compound; system; theory; remark; EB(Hf 4f7/2) − EB(substrate Hf 4f7/2) [eV]
amorphous HfO2 surface at a coverage of 6.7 OH per nm²; "surface Hf atom (bonded to 6 O, and to N of the adsorbate; 1.4 Å below the adsorbate-free surface's top heavy atom) beside intact adsorbed Hf(NMe2)4, at a coverage of 0.84/nm²"; HSE06 ΔSCF on r2SCAN+rVV10 geometries; "its lab check passed, but had no case like this; one small patch, and a learned potential made the glass; at best metastable, as a reacted form is lower; a bond of the surface opens; less sure for a transition metal in a compound"; 0.64